First-principles data

formula	space group	case	theory	remark	calculated band gap E_g [eV]	lab value
HfSSe	P3m1	in the MoSSe lattice	HISS+SOC	-	0.0	-
Ba2SrRuS6 (barium strontium ruthenium sulfide)	R-3	-	DFT-PBEsol	not the ground state	0.0	-
Ba2Tl2O5 (barium thallium oxide)	Ima2	under biaxial strain of -2.4% in the (001) plane	DFT (LDA)	-	0.0	-
LiMgInO3 (lithium magnesium indium oxide)	Imm2	-	SG4	-	2.5	-
Zr2NaPTe2	R-3m	in the NaZr2AsTe2 lattice	DFT-PBEsol	-	0.0	-
ordered In0.6Al0.4Sb0.4As0.6	R3m	-	hybrid DFT (HSE06)	-	0.2	-
intermetallic Ca2Pd3In	R-3m	-	HSEsol	-	0.0	-
MgSb4O8	P-1	on the lattice of MgBi4O8	SCAN0	-	3.2	-
TaTe	P-6m2	-	hybrid DFT (HSE06)	-	0.0	-
C15 TaV2	Fd-3m	+0.8% biaxial strain in the (111) plane	HISS	-	0.0	unstrained TaV2 (C-15, Fd-3m): band gap = 0 eV (a metal, no gap)
cinnabar (HgS)	P3221	+1% biaxial strain in the (0001) plane	DFT (LDA)	-	1.3	unstrained HgS (P3121): band gap = 2.1 eV (red form)
Ga3B2As5	R3m	-	hybrid DFT (HSE06)	-	0.8	-
intermetallic ScNbW4	F-43m	in the ScZrW4 lattice	DFT (r2SCAN)	-	0.0	-
Au2CrO2 (gold chromium oxide)	P-3m1	-	PBEsol+U	-	0.0	-
ordered Cd0.25Zn0.75Te0.75Se0.25	Pmm2	-	hybrid DFT (HSE06)	-	1.6	-
ordered CdS0.5Se0.5	P-4m2	under biaxial strain of +4.5% in the (110) plane	B3LYP	-	1.6	-